Calculated properties

Si: silicon with 1 C, 1 P and 1 H added, and 1 Si removed, in charge state +2, structure 4db4a7 by PBEsol → relative energy (starting structure = 0) 1.33 eV
HfO2: polar orthorhombic HfO2 with 1 N, 1 Zr and 3 H added, and 1 Hf and 1 O removed, in charge state +2, structure b88c4a by PBEsol → relative energy (starting structure = 0) 0.00 eV
SiC: 4H-SiC with 3 C removed, structure 8d66d4 by PBEsol → relative energy (starting structure = 0) 0.06 eV
GaN: GaN with 1 F, 1 Mg and 2 H added, and 1 Ga and 1 N removed, in charge state +1, structure 84d67d by PBEsol → relative energy (starting structure = 0) -2.28 eV